## CrMo$_{3}$C$_{2}$N$_{2}$(11-20) surface in No. 156, 7.0 Å thick layer
r2SCAN results
remark: doubtful
E$_{surf}$: 2.92 J/m^2

## BaLaPd$_{2}$P$_{2}$(11-20) surface in No. 164, 8.4 Å thick layer
HSE06 results
remark: doubtful: it includes the strain energy of another functional's geometry
E$_{surf}$: 1.08 J/m^2

## HfNb$_{11}$(010) surface in No. 65, 20.9 Å thick layer
AM05 results
remark: doubtful: it includes the strain energy of another functional's geometry
E$_{surf}$: 2.42 J/m^2

## TiIrGe(001) surface in No. 62, 11.0 Å thick layer
mBEEF results
remark: doubtful: it includes the strain energy of another functional's geometry
E$_{surf}$: 2.31 J/m^2

## CdZn$_{2}$O$_{3}$(100) surface in No. 119, 6.6 Å thick layer
PET-OMat-S+D3(BJ) (machine-learned potential) results
E$_{surf}$: 1.08 J/m^2

## Zr$_{3}$C$_{2}$O(010) surface in No. 12, 14.7 Å thick layer
SevenNet-0 (machine-learned potential) results
E$_{surf}$: 1.79 J/m^2

## KLiO(001) surface in No. 64, 6.4 Å thick layer
HSE06 results
E$_{surf}$: 0.75 J/m^2

## CrRu$_{2}$(001) surface in No. 12, 18.1 Å thick layer
LDA results
remark: doubtful: it includes the strain energy of another functional's geometry
E$_{surf}$: 3.77 J/m^2

## Ta$_{4}$FeCo(100) surface in No. 97, 6.0 Å thick layer
HSE06 results
remark: doubtful: it includes the strain energy of another functional's geometry
E$_{surf}$: 3.15 J/m^2

## Y$_{3}$CoTe(010) surface in No. 11, 7.8 Å thick layer
PBEsol results
E$_{surf}$: 1.09 J/m^2

## La$_{2}$YIn$_{3}$Te$_{6}$(010) surface in No. 12, 20.0 Å thick layer
PET-OMat-S (machine-learned potential) results
E$_{surf}$: 0.42 J/m^2

## double perovskite NaBa$_{2}$O$_{6}$I(110) surface, 8.8 Å thick layer
PBEsol+D3 results
remark: doubtful: it includes the strain energy of another functional's geometry
E$_{surf}$: 1.11 J/m^2

## MoCu$_{5}$(110) surface in No. 123, 9.0 Å thick layer
rMS-RPBEl results
remark: doubtful: it includes the strain energy of another functional's geometry
E$_{surf}$: 1.89 J/m^2

## Mg$_{2}$Ag$_{2}$In(100) surface in No. 127, 7.5 Å thick layer
HSE06 results
remark: doubtful: it includes the strain energy of another functional's geometry
E$_{surf}$: 0.83 J/m^2

## AuCd-type NbPt(100) surface, 11.5 Å thick layer
PBEsol results
E$_{surf}$: 2.44 J/m^2

## HgSbP in P3m1, (11-20) surface, 9.6 Å film
PBEsol+D3 results
remark: doubtful: it includes the strain energy of another functional's geometry
E$_{surf}$: 0.83 J/m^2

## MgSc$_{2}$In(110) surface in No. 47, 7.7 Å thick layer
PBEsol results
E$_{surf}$: 1.18 J/m^2

## ordered GaP$_{0.2}$As$_{0.6}$Sb$_{0.2}$(010) surface in No. 8, 4.0 Å thick layer
PET-OMAD-S+D3(BJ) (machine-learned potential) results
E$_{surf}$: 0.80 J/m^2

## Li2CdGe in Fm-3m, (110) surface, 9.0 Å film
LDA results
remark: doubtful: it includes the strain energy of another functional's geometry
E$_{surf}$: 0.65 J/m^2

## V$_{2}$W$_{5}$(001) surface in No. 12, 20.6 Å thick layer
r2SCAN results
E$_{surf}$: 4.00 J/m^2

## ordered Sr$_{0.5}$Ca$_{0.5}$CrO$_{4}$(100) surface in No. 119, 7.4 Å thick layer
r2SCAN results
E$_{surf}$: 0.34 J/m^2

## CrNi$_{2}$(001) surface in No. 139, 21.3 Å thick layer
MACE-MPA-0 (machine-learned potential) results
E$_{surf}$: 2.59 J/m^2

## ordered Ba$_{0.5}$Sr$_{0.5}$(001) surface in No. 227, 9.6 Å thick layer
r2SCAN+SOC results
E$_{surf}$: 0.34 J/m^2

## Ti$_{3}$Ru(010) surface in No. 71, 6.7 Å thick layer
PBEsol results
E$_{surf}$: 2.29 J/m^2